DFT results

crystal & space group & theory & result \\
\hline
GaZnNb & P4/nmm & DFT-r2SCAN & avg. Bader charge (Nb) 0.85 e; avg. Bader charge (Zn) -0.13 e; avg. Bader charge (Ga) -0.72 e \\
CoZn$_{2}$PoO$_{6}$ & C2/c & r2SCAN+U & avg. Bader charge (Zn) 1.36 e; avg. Bader charge (Co) 1.45 e; avg. Bader charge (Po) 2.95 e; avg. Bader charge (O) -1.18 e \\